Calculated properties

Cu1 Ir2 Zn1 [P4mm], +1.5% uniaxial strain along [100], other dimensions held; r²SCAN+rVV10; calculated band gap: 0.0 eV
Yb2AgPtSb2 [P-4m2]; optB86b-vdW (remark: 4f levels left out); calculated band gap: 0.0 eV
Ge1 Na2 Se1 Te1 [P21/m]; revM06; calculated band gap: 2.7 eV
Ni1 Y1 Zn4 [P-6m2]; HSE06; calculated band gap: 0.0 eV
Al2 La1 Zn2 [P4/mmm]; HSE06; calculated band gap: 0.0 eV
rock-salt CdS; PBEsol (remark: doubtful: the gap is so narrow that the bands may be crossed or inverted); calculated band gap: 0.1 eV; vs expt.: CdS (wurtzite, P63mc): band gap 2.42 eV (at Γ)
Ti3Pt2NiGa3 [P-62m]; HSEsol+SOC; calculated band gap: 0.0 eV
As7 N1 Si4 [R3]; rev-vdW-DF2; calculated band gap: 0.0 eV
B3PN2 [Cmcm]; GFN1-xTB (tight binding) (remark: doubtful: the cells may differ in a second way, such as a distortion that only some of them made, so their differences needn't come from the stated change); calculated band gap: 0.8 eV
In2Al4P3Sb3 [P3m1], -1% biaxial strain in the (11-20) plane; BEEF-vdW; calculated band gap: 0.0 eV
Cu4 O1 Se1 [P-43m]; r²SCAN0; calculated band gap: 3.4 eV
ordered Cs0.5K0.5NaTe [P4mm]; WC; calculated band gap: 1.8 eV
MgNbRuNi [F-43m]; WC; calculated band gap: 0.0 eV
Ca2 Hf1 O6 Sn1 [C2/m], on the lattice of Sr2HfSnO6; PBEsol0; calculated band gap: 6.0 eV
C1 N1 O2 Sc4 [I4/mmm]; HSE06; calculated band gap: 0.0 eV
TaNbCuAl3 [R3m]; MN15-L; calculated band gap: 0.0 eV